Calculated properties

[r²SCAN] AgZnGaTe₃ [No. 122], (110) facet: E_vac − E_VBM = 5.37 eV
[r²SCAN] Sm₃MgMn₄Si₄ [No. 99]: shear modulus = 49 GPa, E-modulus = 120 GPa
[r²SCAN] PdCd₂Ga [No. 194]: bulk modulus K = 98 GPa
[r²SCAN] Hf₂AlSi [No. 38]: formation energy = -0.67 eV/atom
[r²SCAN] Mg5FeRh6 [Immm]: volume = 14.4 A^3/atom
[r²SCAN] LiLa₂Ir₄Ge₃ [No. 115]: bulk modulus K = 144 GPa
[r²SCAN+rVV10] Sc₂RhIn [No. 123]: spectral width of the hyperbolic region = 0.00 eV, CIELAB chroma C*_ab = 4, CIE 1976 lightness (L*) = 74, a* (redness/greenness) = -1, b* color value (+ yellow, − blue) = 4, lowest plasma energy E_p over electric-field directions = 4.04 eV
[r²SCAN] Ni₁₅PtGe₄ [No. 123]: shear modulus = 87 GPa, E-modulus = 230 GPa